Calculated properties

According to r2SCAN, monoclinic Hg2LuNaO4 [#12] has a density of 8.83 g/cm³, an energy above competing phases of -17 meV/atom and a cohesive energy of 3.96 eV/atom.
At the PBE0 level, monoclinic CsInC2O6 [#15] shows a band gap by PBE0 of 6.29 eV.
At the r²SCAN+rVV10, from the optical spectrum level, Cu4HgTe4 [Immm] shows a plasma energy of the free electrons of 4.81 eV.
According to HSE06, monoclinic HF4N [#4] has a calculated least direct gap of 9.04 eV.
At the r²SCAN+rVV10 level, tetragonal Li2B4O7 [#110] shows an energy of formation of -2.62 eV/atom. Experimentally, it has a formation enthalpy of -803.6 kcal/mol (polycrystal, 298 K, solution calorimetry).
According to r²SCAN, of the electrons alone, at long wavelengths, monoclinic BaP2O5F2 [#5] has a refractive index of 1.571 and a birefringence of 0.067.
At the an independent-particle absorption spectrum (r²SCAN, shifted to HSE06's gap) level, rhombohedral Hg6PF9Te4 [#148] shows a birefringence at 589 nm of 0.014, a refractive index at 589 nm of 2.17 and a calculated height of the onset of absorption above the band gap of 0.18 eV.
According to HSE06, rhombohedral UO2F2 [#166] has a calculated least direct gap of 4.99 eV.
At the HSE06 level, orthorhombic LiHCl2 [#58] shows a calculated band gap of 7.62 eV.
At the r²SCAN+rVV10 level, CsCl-type KF shows a lowest optical vibration at Γ of 178 cm⁻¹ and a highest vibration at Γ, with the longitudinal shift of 333 cm⁻¹.
According to rev-vdW-DF2, AsBrCl4 [P-43m] has a net moment of 0.00 μB/atom.
According to r²SCAN+rVV10, Mg2Pt3CuBi3 [P3m1] has a share of sunlight that a flat surface absorbs of 41 % and a plasmonic quality −ε1/ε2 at 800 nm of 0.85.
According to r2SCAN, tetragonal PdCs2Cl4F [#139] has an energy of formation of -1.69 eV/atom.
According to r²SCAN+rVV10, MgZr2I4Cl2 [P-3m1] has a volume of 28.1 Å³/atom.
According to r2SCAN, rhombohedral AlGeSe [#166] (remark: or more) has a hole mass in the heaviest direction of 50 mₑ.
According to r²SCAN+D4, rhombohedral Bi2Sb2Te2S [#166] has a density of 6.87 g/cm³ and a states at Fermi level of 0.00 per eV per atom.